We ran r2SCAN+rVV10 on rev-vdW-DF2 geometries on an ordered monolayer of the thiol C11H22S (R-SH → RS* + H*, R = undec-10-enyl, H* on a surface anion) on unpassivated (110) face of rutile-structured SnO2 (surface density 2.33 molecules per nm², 1 in each cell) (remark: not checked against measurements; sensitive to the slab's thickness) and found that its average reaction energy per adsorbate (uncoated surface and gas as reference, negative = favourable) is -3.00 eV.

We ran r2SCAN+rVV10 on an isolated Cr adatom on Cu(110) (remark: this method missed its lab check on metal adatoms) and found that its adatom binding energy relative to the free atom (negative = bound) is -2.763 eV.

When a C substitutional on Al next to the Al vacancy in sapphire (Al2O3) (charge +2, C1 but nearly C3 symmetry, local vibrational mode: the 2nd highest of 3) is calculated with r2SCAN (remark: its lab check passed, but had no case like this; the ground state's spin is unsure; a nearby empty level may soften the modes too much), the ν_harm is 1461 cm-1 and the harmonic LVM frequency (defect carbon as ¹³C instead of ¹²C) is 1419 cm-1.

When SiHCl3(a) → SiHCl2(a) + Cl(a) on Si-terminated t-MoSi2(112) predosed to a coverage of 6.5 Br atoms/nm² (1.24 nm² of surface per periodic cell) is calculated with r2SCAN+rVV10//rev-vdW-DF2 (remark: the same calculation in rev-vdW-DF2 missed its lab check on clean surfaces' barriers; the layer has a lower arrangement that the search missed; the barrier may be too high, as the path starts above the reactants' lowest state; the surface itself rearranges; counts from the reactant's rearranged layer; the top may be too high, as its layer is in a higher form than the reactant's), the E_TS relative to the gas-phase reactant is 1.99 eV.

When an O atom (bonded to 1 In and 2 Ga; 3.31 Å from the defect) (the lower in coupling of 2 such) at interstitial H (charge -1; as a hydroxyl; nearest metals Ga at 2.4 Å, Ga at 2.5 Å, In at 2.6 Å, Ga at 2.8 Å and In at 3.2 Å) in amorphous InGaZnO_x (In/Ga/Zn molar ratio 2/3/1) is calculated with HSE06 on r2SCAN geometries (remark: such values missed their lab check; a learned potential made the glass; the structure isn't a minimum in HSE06; metals trap two of the electrons, and in HSE06 such forms are almost never as stable as charge +1), the C_Q(¹⁷O) is 5.38 MHz.

When an Al substitutional on Ga next to a Zn substitutional on Ga in beta-Ga2O3 (space group No. 12) (charge +1, spin 1, on the Ga site with 4 O at a mean 1.84 Å and the Ga site with 6 O at a mean 2.00 Å, about C1 symmetry, nucleus: O with 3 Ga at 1.87 to 2.03 Å, 3.91 Å from the atom with the most spin) is calculated with PBEsol on HSE06 geometries, the a_iso(¹⁷O) is -19.4 MHz, the anisotropic ¹⁷O hyperfine coupling constant b (A∥ = a + 2b) is -21.4 MHz, the ¹⁷O quadrupole coupling constant is 0.96 MHz and the Voronoi spin population of the atom is 0.269 electrons.

We ran TASK on interstitial C near the interface of nitrided SiO2 on 4H-SiC(11-20) (0.9 Å into the 4H-SiC from interface 2, bonded to 1 O at charge +2, bonded to 1 N + 3 Si at charge -2) (remark: one site in one model; the same calculation in HSE06 missed its lab check) and found that its (+1/0) charge transition level above the VBM of 4H-SiC is 0.82 eV and its (0/-1) charge transition level above the VBM of 4H-SiC is 2.53 eV.

We ran HSE06 on C_O with added H near the a-Al2O3/a-In3GaZn2O8 interface (distance from interface 1 into the amorphous Al2O3: 0.3 Å) (remark: one site in one model) and found that its total spin magnetization in charge state +4 is 1 μB and its largest Hirshfeld atomic magnetic moment, on C, in charge state +4 is 0.30 μB.

We ran G0W0@ωB97X-D3(BJ)//ωB97X-D3(BJ) on gaseous TaCl5(py) (name: pentachloro(pyridine)tantalum) (remark: not checked against measurements) and found that its BE of occupied level 19 (levels counted from the highest, degeneracies grouped) is 21.6 eV, its BE of occupied level 20 (levels counted from the highest, degeneracies grouped) is 24.2 eV, its BE of occupied level 21 (levels counted from the highest, degeneracies grouped) is 24.3 eV, its BE of occupied level 22 (levels counted from the highest, degeneracies grouped) is 25.0 eV, its BE of occupied level 23 (levels counted from the highest, degeneracies grouped) is 25.3 eV and its BE of occupied level 24 (levels counted from the highest, degeneracies grouped) is 26.3 eV.

We ran r2SCAN+rVV10 on the etch step (*Ge)2(*GeF)GeF + F(g) → (*Ge)2GeF2 + *GeF• (F• breaking the Ge-Ge dimer bond) on Ge(100)-(2×1):F with one F on each dimer atom (simulation cell with a 1.28 nm² cross-section parallel to the surface) and found that its new Ge–F bond length in the product is 1.76 Å.

When the reaction Co(tmeda)Cl2* → Co(CH3N(CH3)CH2CHN(CH3)CH3)Cl2* + H* on Si-terminated CoSi2(111) precovered with 5.4 CH3 per nm² (1.49 nm² cell, tmeda: tetramethylethylenediamine) is calculated with rev-vdW-DF2 (remark: this method missed its lab check on clean surfaces' barriers; the surface itself rearranges; any barrier to entering the layer is left out; only an estimate, as no saddle converged), the E_TS relative to the gas-phase reactant is -1.08 eV.

When S-substituted polar orthorhombic ZrO2 (Pca2_1) with S on 6.25% of the anion sites (unclamped Zr32O60S4 supercell, homogeneous polarization inversion that interconverts the polar and nonpolar layers) is calculated with r2SCAN+rVV10 (remark: not checked against measurements), the transition-state energy for polarization switching, relative to the initial polar state is 102.0 meV per formula unit, the end-point energy difference of the switching path (final minus initial) at fixed dopant arrangement is 79.9 meV per formula unit and the switched charge density along c divided by two (P_s) is 53.9 μC cm⁻².

When an extra La atom in amorphous Ru37Ta37N26 (relaxed from the largest voids, mean over sites) is calculated with r2SCAN (remark: a learned potential made the glass), the net atomic charge of La at its resting site from Bader analysis is 1.48 e, the Bader volume of La at its equilibrium site is 18.4 Å^3, the on-site magnetic moment of lanthanum in its relaxed configuration is 0 μB and the equilibrium distance between La and the closest atom is 2.39 Å.

When the reaction NiCp(NO)* → Ni(NO)* + (Cp)* on Ni/Si-terminated NiSi(111) precovered with 5.2 CH3 per nm² (1.16 nm² cell) is calculated with harmonic transition-state theory on rev-vdW-DF2 (remark: this method missed its lab check on clean surfaces' barriers; the layer rearranges into a higher form than its reference, and a lower one may exist; a lower path may have been missed; may be too fast, as any rise to the separated fragments isn't counted), the log10(reaction probability per collision from the gas) at 300 °C, site blocking by the layer ignored is -12.8.

When the gas-phase reaction Ru(CO)4(PH3) → Ru(CO)4 + PH3 is calculated with a collision-limit estimate on CCSD(T)//PBE0-D3(BJ) (remark: not checked against measurements), the log10 of the upper-bound first-order rate constant (s⁻¹) in the high-pressure limit at 200 °C is 4.8, the log10 of the upper-bound first-order rate constant (s⁻¹) in the high-pressure limit at 300 °C is 7.1 and the log10 of the upper-bound first-order rate constant (s⁻¹) in the high-pressure limit at 400 °C is 8.7.

We ran PBEsol on the band of the antisymmetric N-H stretch of hydrogen-bonded NH2 bonded to Si (one mode per cell) at the reacting site after the step N-H* + Ru(EtCp)(dmpd) → N-Ru(EtCp)* + Hdmpd (dmpd = 2,4-dimethylpentadienyl) on β-Si3N4(0001) with NH2 and NH coverages of 6.0 and 6.0 nm⁻² (cell covering 1.5 square nanometres) (remark: the product may have lower forms) and found that its mean bond length ⟨r⟩ of the stretching bonds is 1.026 Å.

When H3PO4 attack on an In(OH)2(H2O)-OIn(OH)2(H2O) cluster representing In2O3 with In–O bond rupture in aqueous medium (with 3 extra explicit water molecules and 1 M etchant, route where the new group first attaches to the metal) is calculated with ωB97M-V/SMD//B3LYP-D4 (remark: this method missed its lab check; includes the metal's uptake of water; the metal may hold too few waters; forms with a further bridge, which can be much lower, were left out), the ΔE_elec of Int1 (incoming non-aqua ligand coordinated to the metal, bond not yet cleaved) relative to infinitely separated reactants is -206.9 kJ mol⁻¹, the TS2 electronic energy relative to the reactant asymptote, In-O formation with H transfer is -173.2 kJ mol⁻¹ and the electronic energy of TS3 (In-O bond cleavage) relative to the separated reactants is -161.8 kJ mol⁻¹.

When aqueous Si–C bond cleavage by H2O, assisted by NH3, in the low-k organosilicate model cluster Si(OSiH3)(OH)2-CH3 (1 M etchant, 3 more waters treated explicitly, associative channel) is calculated with ωB97M-V/C-PCM//B3LYP-D4 (remark: this method missed its lab check; the change with temperature is unreliable), the decadic logarithm of the Eyring–Polanyi rate per bond in s⁻¹ at 80 °C with etchant at 1 mol dm⁻³ is -11.9.

We ran r2SCAN+rVV10 on zinc and molybdenum co-doped GaN, hexagonal BN-like polymorph with planarity enforced, 37.5% and 12.5% of cation sites respectively (zero stress, one Ga24Zn18Mo6N48 special quasirandom structure (SQS)) (remark: an electronic state is unsure) and found that its volume per cation site is 22.91 Å^3, its ratio of lattice constants c/a is 1.423 and its total magnetic moment of the cell (spin only, ferromagnetic initialization) is 2 μB.

We ran r2SCAN ΔSCF on r2SCAN+rVV10 geometries on a Cl atom (bonded to Hf; Cl-Hf 2.41 Å) of intact adsorbed HfCl4 on wurtzite ZnO(10-10) fluorinated to 11.9 F/nm² (0.75 nm⁻² coverage) (remark: its lab check passed, but had no case like this; the surface is metastable, as it has a lower form; at best metastable, as a reacted form is lower; a bond of the surface opens) and found that its Cl 2p3/2 binding energy (referenced to the vacuum level of the adsorbate-free surface, calibrated to one measured line) is 205.63 eV.

We ran HSE06 on an O substitutional on N next to a Ti substitutional on Al in wurtzite AlN (space group No. 186) (lowest formation energy configuration for each q) (remark: not checked against measurements) and found that its Ω_rel for q = -1 with E_F at the valence-band maximum is 7.4 Å^3, its relaxation volume for q = -1, E_F at the CBM is 0.4 Å^3, its strain derivative of the defect formation energy, dE_f/dε, for biaxial tension in the (001) plane, q = -1, E_F at the VBM is -308 meV/%, its minimum ∂E_form/∂ε over orientations, uniaxial tension along [100] with lateral relaxation, charge state -1, Fermi level at E_v is -112 meV/% and its max ∂E_form/∂ε for [100] uniaxial stress, tension positive, maximum taken over orientations, charge state q = -1, ε_F = VBM is -105 meV/%.

When interstitial H near the interface of SiO2 on GaN(1-100) (5.3 Å into the GaN from interface 1, bonded to 1 N at charge +1, bonded to 3 Ga at charge -1, Fermi level at the VBM of GaN, against H2 molecules) is calculated with r2SCAN (remark: one site in one model; its depth differs with its charge; not checked against measurements), the formation energy of the defect with charge q = +1 is -0.06 eV.

When an ordered alloy with N on 1 of 16 Si sites in Si (space group Fd-3m) (neutral Si15N cell of symmetry R3m, in shear on (111) along [11-2], other stresses relaxed) is calculated with r2SCAN (remark: the cell distorts with no load, and only one orientation of that was followed), the strain normal to the shear plane at 1.4% shear strain is 0.0 %, the strain normal to the shear plane at 3.5% shear strain is 0.0 %, the strain normal to the shear plane at 7% shear strain is 0.1 %, the strain normal to the shear plane at 10.5% shear strain is 0.1 %, the strain normal to the shear plane at 12.2% shear strain is 0.1 % and the strain normal to the shear plane at 14% shear strain is 0.1 %.

We ran CCSD(T)//ωB97X-D3(BJ) on the gas-phase ion-pair formation e⁻ + BMe2(dmp) → BMe(dmp)⁺ + CH3⁻ + e⁻ (dmp: 3-dimethylaminopropyl) (remark: not checked against measurements) and found that its minimum energy thermochemically required for the reaction at 0 K is 8.15 eV.

We ran r2SCAN+rVV10 on rescaled r2SCAN geometries on N migration by the interstitial mechanism in VSi2 (space group P6222) (remark: not checked against measurements) and found that its activation barrier for 3D migration neglecting zero-point vibrational energy is 1.03 eV and its migration energy E_m for three-dimensional diffusion including r2SCAN ZPE is 0.99 eV.

When the reaction P=O + HCl → P(Cl)-OH of one molecule with one P=O bond in borophosphosilicate glass with three B and two P to 14 Si (modelled as Si28B6P4O75) (at one 1.45 Å bond picked for a low transition state, with the attacked P bonded to 4 O, and the double bond's O to 1 P) is calculated with r2SCAN+rVV10 (remark: the glass is a bond-switching model), the theoretical E_g(Γ) before the molecule arrives is 5.78 eV, the theoretical Γ-point band gap of the supercell in the pre-reaction complex is 5.43 eV and the theoretical Γ-point electronic gap of the cell in the reaction's final state is 5.14 eV.

When Ge on La's site next to a vacancy of O in hexagonal La2O3 (space group P-3m1) (charge +1, on the O site with 4 La at 2.37 to 2.45 Å, atom: O with 1 Ge at 1.92 Å and 3 La at 2.37 to 2.41 Å, 1.9 Å from the defect) is calculated with r2SCAN ΔSCF (remark: such values missed their lab check), the O 1s core-level shift relative to the same site in the perfect crystal is 0.70 eV, the O 1s BE shift referenced to the mean over O sites in the pristine host is 0.83 eV, the initial-state O 1s binding-energy shift with respect to the corresponding site in the pristine crystal is 0.60 eV and the screening contribution to the O 1s binding-energy shift with respect to the corresponding site in the pristine crystal is 0.10 eV.

We ran r2SCAN on a Ga atom (bonded to 4 O; 3.27 Å from the defect) at interstitial H (charge -1; as a hydroxyl; nearest metals In at 2.6 Å, In at 2.6 Å, Ga at 2.7 Å, Ga at 2.8 Å and Ga at 3.0 Å) in amorphous InGaZnO_x (In/Ga/Zn molar ratio 1/2/1) (remark: not checked against measurements; a learned potential made the glass; metals trap two of the electrons, and in HSE06 such forms are almost never as stable as charge +1; includes a lasting rearrangement of the glass; without the cell's charged background, about 0.2 eV higher per unit of positive charge; with the core hole its sign may differ) and found that its initial-state Ga 1s core-level shift (CLS) from the mean Ga binding energy in the defect-free film is -0.10 eV and its change in the atom's initial-state Ga 1s binding energy on introducing the defect is 0.20 eV.

We ran RPBE//rev-vdW-DF2 on the reaction Cu(P(CH3)3)(Cp)* → Cu(cyclo[CCHCHCHCH])(P(CH3)3)* + H* on Al/Cu-terminated θ-CuAl2(101) (remark: this method puts whole depositions too far uphill; a bond is so stretched that an adsorbate may be little more than its pieces) and found that its energy of reaction with all species adsorbed separately is -0.18 eV.

We ran optB86b-vdW on r2SCAN geometries on Bi migration by the vacancy mechanism in ZrC (space group Fm-3m) (on C's site, paired with a vacancy of C, rich limits set by the pure elements or spontaneous vacancies, ignoring other compounds) (remark: the same calculation in r2SCAN missed its lab check; diffusion in real samples may be far faster) and found that its diffusion activation energy at the equilibrium vacancy concentration under Zr-rich conditions is 3.40 eV and its diffusion activation energy at the equilibrium vacancy concentration under C-rich conditions is 4.59 eV.

When antisite C on the Si sublattice next to antisite C on the Si sublattice in 4H-SiC (4H polytype, charge +2, on the Si site with 4 C at 1.88 to 1.89 Å, atom: Si with 4 C at 1.86 to 1.96 Å, 2.9 Å from the defect) is calculated with r2SCAN ΔSCF (remark: such values missed their lab check; the frozen core may make Si's shifts 10 to 20% too large), the Si 2p core-level shift relative to the same site in the perfect crystal is 0.85 eV, the Si 2p BE shift referenced to the mean over Si sites in the pristine host is 0.83 eV, the initial-state Si 2p binding-energy shift with respect to the corresponding site in the pristine crystal is 0.93 eV and the screening contribution to the Si 2p binding-energy shift with respect to the corresponding site in the pristine crystal is -0.08 eV.

When the WBr5···SiCl2 reactant complex on the gas-phase insertion pathway to W(SiBrCl2)Br4 (spin multiplicity 2) is calculated with ωB97X-D3(BJ), the ΔS(298 K, 1 bar) relative to separated reactants is -175.2 J/(mol K), the length of the extra tungsten-chlorine bond connecting the two reaction partners is 2.51 Å, the W-Cl Mayer bond order (extra bond between the reactants) is 0.56, the sum of Hirshfeld charges on the atoms of the first reactant is 0.06 e and the integrated spin density on the atoms of reactant 1 is 0.96.